Computed values

Calculations on one adsorbed Ge atom on an Mo(100) substrate with DFT-PBEsol yield a shortest distance to an Mo atom at the most stable adsorption site of 2.58 Å, a z_ad − z_top(clean) at the lowest-energy site of 1.30 Å, a Bader charge at the preferred adsorption site of -0.54 e and a magnitude of the adatom's Hirshfeld magnetic moment (spin only) at the lowest-energy site of 0.00 μB.